First-principles data

yttrium palladium silicide YPd$_{2}$Si (P6$_{3}$/mmc), (10$\bar{1}$0) slab, 7.3 Å slab | SCAN+rVV10 | DOS within ~0.2 eV of E$_{F}$ 0.729 states/eV per atom
S2 Sn6 Te7 (P1) | LDA (remark: doubtful: it includes the strain energy of another functional's geometry) | ΔE$_{f}$ -0.26 eV per atom